Within PET-OMat-S (machine-learned potential), CaLaIr₄AsP₃ in Imm2 (remark: doubtful: the cell and its end members may not have kept one structure) is found to have a formation energy referenced to the P4/mmm phases of CaLaIr₄P₄ and CaLaIr₄As₄ of -4.605 meV atom⁻¹.
Within r2SCAN, Ca₂La₂Ir₈As₅P₃ in Imm2 (remark: doubtful: the cell and its end members may not have kept one structure) is found to have a formation energy referenced to the P4/mmm phases of CaLaIr₄P₄ and CaLaIr₄As₄ of -12.16 meV atom⁻¹.